DFT results

With PBE0, we obtain for the fluorine-hydrogen pair (F_i–H_i) in low quartz (SiO2) a (+/0) donor level above the valence band of 0.50 eV and a (0/2−) transition level above the valence band of 6.92 eV.

Calculations on a manganese-for-bismuth substitution in BiLaBa2O6 in C2/m with hybrid DFT (HSE06) yield a (−/4−) transition level above the valence band of 3.06 eV and a (−/4−) transition level below the conduction band of 0.43 eV.

Calculations on a silicon-for-boron substitution in Cd2B2O5 in P-1 (atomic position 2i: 0.33, 0.33, 0.66) with hybrid DFT (HSE06) yield a (+/−) transition level above the valence band of 4.04 eV and a (+/−) transition level below the conduction band of 0.31 eV.

Calculations on a gallium-site vacancy in Al7GaO12 in R-3 with hybrid DFT (HSE06) (remark: further charges may be stable) yield a (−/2−) double acceptor level above the valence band of 1.95 eV, a (−/2−) double acceptor level below the conduction band of 5.50 eV, a (2−/3−) triple acceptor level above the valence band of 2.40 eV and a (2−/3−) triple acceptor level below the conduction band of 5.05 eV.

With r²SCAN with HSE06 band edges, we obtain for a cadmium interstitial in K2CdSe2O6 in R-3m (remark: further charges may be stable) a (2+/0) transition level above the valence band of 3.18 eV and a (2+/0) transition level below the conduction band of 2.29 eV.

Calculations on an antimony-for-tin substitution in chalcopyrite SnBeAs2 with r²SCAN with HSE06 band edges yield a (+/0) donor level above the valence band of 0.90 eV, a (+/0) donor level below the conduction band of 0.43 eV, a (0/−) acceptor level above the valence band of 1.16 eV and a (0/−) acceptor level below the conduction band of 0.17 eV.

Calculations on N on O's site in Sr2O(CN2) in R-3m with hybrid DFT (HSE06) yield a (0/−) acceptor level above the valence band of 2.16 eV and a (0/−) acceptor level below the conduction band of 2.75 eV.

Calculations on an oxygen-for-nitrogen substitution in Ga2Ca3N4 in C2/c (crystallographic site 8f, atomic coordinates (0.16, 0.08, 0.57)) with hybrid DFT (HSE06) yield a (+/−) transition level above the valence band of 2.94 eV and a (+/−) transition level below the conduction band of 0.24 eV.

With r²SCAN with HSE06 band edges, we obtain for hydrogen at an interstitial site in theta-AlF3 a (+/−) transition level above the valence band of 6.81 eV and a (+/−) transition level below the conduction band of 3.22 eV.

Calculations on the germanium-manganese pair (Ge_Ga–Mn_Ga) in wurtzite GaN with DFT (r2SCAN) yield a (2+/+) double donor level above the valence band of 0.38 eV and a (+/0) donor level above the valence band of 1.01 eV.

Calculations on an iodine-site vacancy in Ca8AsP3I4 in R-3m (Wyckoff position 9d at (0.5, 0, 0.5)) with DD-RSH-CAM yield a (+/0) donor level above the valence band of 1.67 eV, a (+/0) donor level below the conduction band of 1.08 eV, a (0/−) acceptor level above the valence band of 2.55 eV and a (0/−) acceptor level below the conduction band of 0.20 eV.

Calculations on interstitial H in Sr4AlNbO8 in P21/c with hybrid DFT (HSE06) yield a (+/−) transition level above the valence band of 3.83 eV and a (+/−) transition level below the conduction band of 0.77 eV.